DFT results

DFT (r2SCAN) gives La2YLuO6 (P3m1, trigonal) (-3% biaxial strain in the (0001) plane) a theoretical E_g of 3.7 eV.